Calculated properties

Compound & Space group & Method & Result \\
\hline
tetragonal RaCd₂P₂ & No. 139 & DFT (PBEsol) & Voigt–Reuss–Hill shear modulus 25.64 GPa; E_VRH 66.08 GPa; elastic stiffness c11 116.9 GPa; elastic stiffness c12 22.32 GPa; elastic stiffness c13 28.25 GPa; elastic stiffness c33 82.13 GPa \\
monoclinic Ir₃Ni₅Si₈ & No. 8 & r2SCAN+rVV10 & electronic density of states near the Fermi level (within about 0.4 eV) 0.211 states/eV per atom \\